First-principles data

LDA run on monoclinic TiCoNi2Si2 in P2_1/m, neutral Ti_Si defect (7-fold site), 24 atoms per supercell, pure elements as reference (remark: doubtful: it includes the strain energy of another functional's geometry) finished: energy of formation = 1.2 eV